Crystal; Symmetry; Case; Functional; Remark; Result; expt.
La1 Mg2 Zn2; C2/m, monoclinic; -; GGA-PBEsol; -; K_0 49 GPa; -
Gd1 Mo1 N3; Cmcm, orthorhombic; -; r2SCAN meta-GGA; -; net magnetization 1.40 μB per atom; -
YAgSSe; Cmm2; +0.75% uniaxial strain along [010]; r2SCAN meta-GGA; -; ε_s 17.5; -
gamma-P3N5; -; -3% axial strain along [100] at fixed cross-section; HSE06 hybrid DFT; -; calculated bandgap energy 4.22 eV; P3N5 (amorphous): optical gap = 5.1 eV (film, approximate value)
Al1 Cu2 In1 S4; I-42m, tetragonal; -4.5% axial strain along [001] at fixed cross-section; PET-OMAD-S (machine-learned potential); without LO-TO splitting; highest Γ-point phonon frequency 471 cm⁻¹; -
InGaAl2SbAs3; Cm; -; AM05; doubtful: the gap is so narrow that the bands may be inverted; electron band mass 0.04 m0; -
In4PN2Sb; P-4m2; -; HSE12; -; lowest optical phonon frequency at Γ (imaginary shown as negative) 38.19 cm⁻¹; -
Ge1 Hf1 O4; C2221, orthorhombic; -; r2SCAN meta-GGA; -; formation enthalpy -2.59 eV per atom; -
C3 Si1 Ti1 V1; P3m1, trigonal; shear strain of +1.2% between the [11-20] and [1-100] directions; vdW-DF3-opt1; -; density of states within about 0.2 eV of the Fermi energy 0.436 states/eV per atom; -
As4 Mg3 Mo1; Pmn21, orthorhombic; -; HSE06 hybrid DFT; -; "mass density 3.732 g cm⁻³; average distance from each atom to its closest neighbor 2.461 Å; lattice constant a 8.392 Å; cell parameter along the b axis 7.299 Å; c 6.807 Å; mean bond length between the As site and its 4 nearest neighbours 2.574 Å"; -
Cs3Au2I; Immm; -; GGA-PBEsol; -; "Voigt–Reuss–Hill shear modulus 4.37 GPa; Young's modulus (Voigt–Reuss–Hill average) 11.41 GPa; Poisson's ratio from the Hill-averaged bulk and shear moduli 0.306; v_L (polycrystal) 1.732 km s⁻¹; v_t (polycrystal) 0.916 km s⁻¹"; -
As1 Ga1; P63/mmc, hexagonal; -; M06-SX; -; density of states within about 0.2 eV of the Fermi energy 0.280 states/eV per atom; -
Ag2 Ga1 In1 Se1 Te3; P1, triclinic; -; HSEsol; -; atomic volume 29.8 A^3/atom; -
Co1 Ga3 Y2; Cm, monoclinic; -; HSE06 hybrid DFT; -; formation enthalpy -0.51 eV per atom; -
MgHfCuZn; F-43m; -; GGA-PBEsol; -; "density of states within about 0.2 eV of the Fermi energy 0.399 states/eV per atom; avg. Fermi velocity v_F 6.274 10⁵ m/s; Voigt–Reuss–Hill shear modulus 54.94 GPa; Young's modulus (Voigt–Reuss–Hill average) 140.5 GPa; elastic stiffness c11 149.4 GPa; elastic stiffness c12 83.99 GPa"; -
YNi3Cu2; P6/mmm; +0.75% biaxial strain in the (0001) plane; r2SCAN meta-GGA; -; atomic volume 13.8 A^3/atom; -